Computed values

At the PBEsol ΔSCF on HSE06 geometries level, a Ga atom (bonded to 3 N at 2.01 to 2.03 Å; 1.8 Å from the defect's centre; 5.8 Å into the Al0.25Ga0.75N from the interface at the metal face (0001) of Al0.25Ga0.75N) at an N vacancy (charge 0; spin moment 1 μB; 5.8 Å into the Al0.25Ga0.75N from the interface at the N face (000-1) of Al0.25Ga0.75N) in a stack of Si<sub>3</sub>N<sub>4</sub> on polar Al<sub>0.25</sub>Ga<sub>0.75</sub>N surfaces (remark: atoms' shifts narrowly missed their lab check; one small model of the interface) shows an initial-state component of the Ga 2p CLS vs. the same atom in the defect-free cell of -0.08 eV and a core-hole screening contribution to the Ga 2p shift with respect to the same atom in the absence of the defect of -0.59 eV.